First-principles data

[LDA] Mn_Al defect at the Σ9 (221)[1-10] symmetric tilt GB in CsCl-type NiAl, solute coverage of 1.35 nm⁻² (remark: a lower structure may exist): local magnetic moment on the Mn solute = 3.12 μ_B